Simulation summary

With r²SCAN, we obtain for heptachromium tricarbide in P6₃mc a density of 7.17 g/cm³, an energy above competing phases of 76 meV/atom, a cohesive energy of 4.65 eV/atom and a states at Fermi level of 0.74 per eV per atom. In the lab, Cr7C3 (hexagonal) shows a density of 6.92 g/cm³ (theoretical density). In the lab, Cr7C3 (trigonal, P31c) shows a cohesive energy of 5.35 eV per atom (atomization energy from thermochemical data at 298 K). Calculations on Ga₃Ti₂Hf₂Lu₂N₃ in Cmc2₁ with r²SCAN yield a density of 9.66 g/cm³, an energy above competing phases of 57 meV/atom, a cohesive energy of 5.75 eV/atom and a states at Fermi level of 0.38 per eV per atom. Calculations on Hg₂Zr₆O in Fm-3m with r²SCAN yield a density of 9.00 g/cm³, an energy above competing phases of 90 meV/atom, a cohesive energy of 4.94 eV/atom and a states at Fermi level of 1.15 per eV per atom. Calculations on Na2FeAlO4 in P41 with r²SCAN+U yield a density of 3.04 g/cm³ and an energy above competing phases of 23 meV/atom. Calculations on Fe₆Si₂N in I4/mmm with r²SCAN yield a density of 6.85 g/cm³, an energy above competing phases of 280 meV/atom, a cohesive energy of 4.78 eV/atom and a states at Fermi level of 0.61 per eV per atom. With r²SCAN, we obtain for Mg₂LaSi₂ in P4/mmm a density of 3.73 g/cm³, an energy above competing phases of -26 meV/atom, a cohesive energy of 3.86 eV/atom and a states at Fermi level of 0.30 per eV per atom. With r²SCAN, we obtain for Al₅GaO₉ in P-3 a density of 4.44 g/cm³, an energy above competing phases of 9 meV/atom and a cohesive energy of 6.19 eV/atom. With r²SCAN, we obtain for Ta₂Hf₃C₄ in P-3m1 a density of 13.49 g/cm³, an energy above competing phases of 5 meV/atom, a cohesive energy of 8.22 eV/atom and a states at Fermi level of 0.20 per eV per atom. Calculations on In₂Rh₂RuHf in P4/nmm with r²SCAN yield a density of 11.99 g/cm³, an energy above competing phases of -3 meV/atom, a cohesive energy of 5.39 eV/atom and a states at Fermi level of 0.30 per eV per atom. Calculations on In₂Ca in P6₃/mmc with r²SCAN yield a density of 5.52 g/cm³, an energy above competing phases of -119 meV/atom, a cohesive energy of 2.89 eV/atom and a states at Fermi level of 0.12 per eV per atom. Calculations on L12 trititanium aluminide with r²SCAN yield a density of 4.27 g/cm³ and a states at Fermi level of 0.95 per eV per atom. In experiments on Ti3Al (P63/mmc), the density is 4.2 g/cm³. Calculations on HfPa₂SiN₂ in I-4m2 (no spin) with r²SCAN yield a density of 12.29 g/cm³, a cohesive energy of 6.99 eV/atom and a states at Fermi level of 0.551 per eV per atom. With r²SCAN, we obtain for ReZrSi in P4/nmm a density of 10.01 g/cm³, an energy above competing phases of 246 meV/atom, a cohesive energy of 6.55 eV/atom and a states at Fermi level of 0.81 per eV per atom. Calculations on AlTaO4 in Pbcn with r²SCAN yield a density of 7.52 g/cm³, an energy above competing phases of -27 meV/atom and a cohesive energy of 7.03 eV/atom. Experiment gives it a density of 7.47 g/cm³ (alumotantite). With r²SCAN, we obtain for Mn₃MgTbCa₂As₃O₃ in P4/nmm a density of 5.32 g/cm³ and an energy above competing phases of 98 meV/atom. With r²SCAN, we obtain for Zr2Ta2GeB6 in P-6m2 a density of 9.24 g/cm³, a cohesive energy of 7.04 eV/atom and a states at Fermi level of 0.288 per eV per atom. Calculations on TaW4 in C2/m with r²SCAN yield a density of 18.75 g/cm³, an energy above competing phases of 17 meV/atom, a cohesive energy of 8.03 eV/atom and a states at Fermi level of 0.35 per eV per atom. Calculations on K3W4O12 in Im-3m with r²SCAN yield a density of 7.36 g/cm³, an energy above competing phases of 10 meV/atom, a cohesive energy of 5.95 eV/atom and a states at Fermi level of 0.18 per eV per atom. With r²SCAN, we obtain for BePtTa in Pnma a density of 15.83 g/cm³, an energy above competing phases of -6 meV/atom, a cohesive energy of 6.48 eV/atom and a states at Fermi level of 0.63 per eV per atom. With r²SCAN, we obtain for Ta₂TiY₂PbO₁₂ in P-1 a density of 7.42 g/cm³, an energy above competing phases of 26 meV/atom and a cohesive energy of 6.72 eV/atom. Calculations on MgVO2 in Fd-3m with r²SCAN yield a density of 4.65 g/cm³ and a cohesive energy of 5.61 eV/atom. Calculations on keatite (silicon dioxide) with GGA-PBEsol yield a density of 2.31 g/cm³ and an energy above competing phases of 9 meV/atom. Experimentally, SiO2 (α-tridymite) has a density of 2.27 g/cm³ (298 K). With GGA-PBEsol, we obtain for Th₃GeO₄ in P4/mmm a density of 10.10 g/cm³, an energy above competing phases of 55 meV/atom and a states at Fermi level of 0.09 per eV per atom. With r²SCAN, we obtain for Zn₂BeP₂ in I-42d a density of 4.05 g/cm³, an energy above competing phases of 56 meV/atom and a cohesive energy of 2.94 eV/atom. Calculations on Pt₂Er Laves phase with r²SCAN yield a density of 16.87 g/cm³, an energy above competing phases of 56 meV/atom and a states at Fermi level of 0.53 per eV per atom. With r²SCAN, we obtain for U₂YC₃ in I4/mmm a density of 10.44 g/cm³, an energy above competing phases of 45 meV/atom, a cohesive energy of 6.65 eV/atom and a states at Fermi level of 0.65 per eV per atom. Calculations on Ta₃Al₂₈O₄₅ in P321 with r²SCAN yield a density of 5.03 g/cm³, an energy above competing phases of 83 meV/atom, a cohesive energy of 6.46 eV/atom and a states at Fermi level of 0.03 per eV per atom. Calculations on Y2O2(O2) in P21/c with r²SCAN yield a density of 5.17 g/cm³, an energy above competing phases of 21 meV/atom and a cohesive energy of 6.48 eV/atom. With r²SCAN, we obtain for PdHf3O8 in P1 a density of 9.36 g/cm³, an energy above competing phases of 62 meV/atom and a cohesive energy of 6.73 eV/atom. With r²SCAN, we obtain for Ga3BAs4 in I-42m a density of 5.36 g/cm³, an energy above competing phases of 81 meV/atom and a cohesive energy of 3.56 eV/atom. Calculations on 4H-zinc sulphide with r²SCAN yield a density of 4.13 g/cm³, an energy above competing phases of -598 meV/atom and a cohesive energy of 3.19 eV/atom. Measurements on ZnS (phase not stated) find a density of 4 g/cm³ (pigment) and a cohesive energy of 3.18 eV per atom (heats of formation).